Si0.5Ge0.5(100)-(2×1):H, one H per dimer atom, with an Cl areal density of 4.9 nm⁻² replacing H, recoil ejection of GeCl from the surface, kick along the outward normal to the group GeCl as a whole, which has 2 Ge-Ge and 1 Ge-Si bonds to the surface and whose Ge lies 2.06 Å below the highest atom, 1.22 nm² cell at 0 K by r²SCAN molecular dynamics (remark: not checked against measurements) => outward kinetic energy left to the GeCl once it has escaped (estimated after a recoil of 7.038 eV) 0.20 eV, outward kinetic energy left to the GeCl once it has escaped (estimated after a recoil of 7.425 eV) 0.62 eV